Computed values

| Crystal | Functional | Remark | d<sub>min</sub>(H–Ru), adsorbate H to surface Ru [Å] |
|---|---|---|---|
| Ru(C2H5)Cp(CO)2 adsorbed on Ru(10-11) | rev-vdW-DF2 | some starts fell apart, so it may be short-lived | 1.99 |